CoPt$_4$Rh (Cmmm); DFT (PBEsol); mean atomic volume: 14.1 Å^3/atom
ordered Hf$_{0.75}$Zr$_{0.25}$O$_2$ (R-3m), at 15 GPa; DFT (PBEsol); mean atomic volume: 10.1 Å^3/atom
La4ZrN5 (I4/m); DFT (PBEsol); mean atomic volume: 16.5 Å^3/atom
C$_2$CrMo$_2$ (R-3m); SevenNet-l3i5 (machine-learned potential); mean atomic volume: 11.2 Å^3/atom